Simulation summary

compound; space group; method; result
trigonal Sr3S2Te; P-3m1; PBEsol+D3(BJ); "direction-averaged hole mass m_h (harmonic mean) 0.473 m₀; G_H 31.87 GPa; Hill Young's modulus E_H 79.10 GPa; C11 90.40 GPa; C12 25.45 GPa"
Ba2ZnCd; Fm-3m; hybrid DFT (HSE06); calculated band-gap energy 0.0 eV
trigonal Sn2Ir4Cu3; P-3m1; MACE-MPA-0 (machine-learned potential); lowest zone-center optical phonon frequency (negative if imaginary) 47.28 cm^-1
tetragonal CuSr2; I4/mcm; LDA (VWN); calculated band-gap energy 0.0 eV